First-principles data

[ωB97M-V/SMD//B3LYP-D4 with no outer waters] aqueous [CrCl6]³⁻ ion, octahedral quartet, three unpaired electrons: Cr-Cl bond order (Wiberg) = 0.45
[ωB97M-V/SMD//B3LYP-D4 with no outer waters] aqueous [CrCl2(H2O)3] complex, square pyramidal, quintet: Cr-Cl bond order (Wiberg) = 0.42, smallest Cr–O(water) Wiberg bond index (WBI) = 0.11, highest WBI among the Cr–H2O bonds = 0.26
[ωB97M-V/SMD//B3LYP-D4 with no outer waters] aqueous [CrCl(OH)2(H2O)3], octahedral, quartet: Cr-Cl bond order (Wiberg) = 0.42, lowest Cr–OH WBI = 0.59, greatest Wiberg bond index from Cr to a hydroxido ligand = 0.62, smallest Cr–O(water) Wiberg bond index (WBI) = 0.23, highest WBI among the Cr–H2O bonds = 0.29